Computed values

vacancy-ordered double perovskite Cs2HfI6 by r2SCAN+rVV10 => net magnetization 0.00 μB per atom
Na3TlI4 in Cmcm by r2SCAN+rVV10 => net magnetization 0.00 μB per atom
ZnSbO2Cl in P4mm, (1 0 0) surface by band alignment in G0W0 (on r2SCAN's bands) => G0W0 ionization potential 7.88 eV, EA (G0W0, most stable surface) 4.24 eV
F|Si1Ge2Si1|NC at −2% strain with 10.5×10¹² electrons per cm² by VASP (PBE, rigid bands) => Stark shift ΔE_g -33 meV, capacitance-equivalent SiO₂ thickness 1.92 nm